Calculated properties

- wurtzite gallium(III) nitride, nearest-neighbor Zn_Ga–Fe_Ga pair, charge 0, spin 2, about C1 symmetry, nucleus: Ga with 4 N at 1.94 to 1.99 Å, 3.19 Å from the atom with the most spin: DD-PBE0 on HSE06 geometries (remark: the isotropic part lacks core polarization) isotropic ⁶⁹Ga hyperfine coupling a 12.7 MHz, axial ⁶⁹Ga hyperfine coupling b (A∥ = a + 2b) 0.49 MHz